Q: What does r2SCAN+U give for triclinic CuWO4 (P-1) (remark: the magnetic order is undecided)?
A: The net magnetic moment is 0.1 μB/atom.

Q: What does r2SCAN+rVV10 give for Ag2ZnGeTe4 (I-4)?
A: The volume is 30 Å³/atom.

Task: estimate the r²SCAN result for TiTaN2 (P63/mmc) (remark: the magnetic order is undecided).
Answer: net magnetic moment 0.1 μB/atom

Q: What does PBE0 give for tetragonal Na2PtH4 (I4/mmm)?
A: The net magnetic moment is 0.0 μB/atom.

Task: estimate the r2SCAN with the gap of HSE06, with independent particles result for trigonal Y2WO6 (P321) (gap: HSE06, wavelength: 193, period: 100, width: 30, height: 150).
Answer: film's refractive index n at 193 nm 2.14 and film's extinction coefficient k at 193 nm 1.40

Q: What does r2SCAN+rVV10 give for tetragonal MgTiN2 (I-42d)?
A: The net magnetic moment is 0.0 μB/atom.

Task: estimate the r2SCAN+rVV10 result for hexagonal W2Si3As3Se4 (P-6).
Answer: calculated band gap 0.9 eV

Task: estimate the HSE06 with spin-orbit coupling where it matters result for orthorhombic MgZnGeO4 (Imma).
Answer: mean electron effective mass 0.31 m_e

Task: estimate the HSE result for trigonal B2P2O7F2 (P3).
Answer: calculated least direct gap 8.91 eV

Task: estimate the r²SCAN result for HfTaAl6 (I4mm).
Answer: lowest plasma frequency of any direction 3.57 eV, highest plasma frequency of any direction 4.95 eV, plasma frequency along a 4.95 eV, plasma frequency along b 4.95 eV, plasma frequency along c 3.57 eV and root-mean-square Fermi velocity 6.42 10⁵ m/s

Q: What does r²SCAN give for type-VII clathrate SrB3C3?
A: The net magnetic moment is 0.0 μB/atom.

Task: estimate the HSEsol result for monoclinic GaSI7 (Pc).
Answer: net magnetic moment 0.0 μB/atom

Task: estimate the Boltzmann transport at a constant relaxation time (r2SCAN's bands fitted to HSE06's, with spin-orbit coupling) result for tetragonal HfS (I4_1md).
Answer: complexity factor with 10²⁰ holes per cm³ at 300 K 2.3

Q: What does r2SCAN+rVV10 give for the (110) surface plane of orthorhombic Li3PSe4 (Pmn2_1)?
A: The surface energy is 0.3 J/m2.

Q: What does r²SCAN give for orthorhombic TiTaO4 (Cmmm)?
A: The largest atomic moment is 0.49 μB, the magnetisation is 0.15 T, the size of the spin polarisation at Fermi level is 73 % and the lead of parallel spins over the best other order is 24 meV per magnetic atom.

Task: estimate the Meep, on r2SCAN result for tetragonal CaMg8Ag4 (I4/mmm).
Answer: wire-grid extinction ratio at 193 nm -0.9 dB and wire-grid transmittance at 193 nm 16 %